Calculated properties

compound & system & functional & remark & highest-frequency H vibrational mode (harmonic) [1/cm] & Q$_B$(H) [e] \\
\hline
one hydrogen atom at an oxygen vacancy site in a-InGaZnO$_4$ (cooling rate of 270 K/ps) & defect charge +1, H bridging In and Zn at 1.78 and 1.80 Å respectively, H to nearest O 2.55 Å & DFT (r2SCAN) & a learned potential made the glass; this method's wavenumbers just missed their lab check & 1699 & -0.40 \\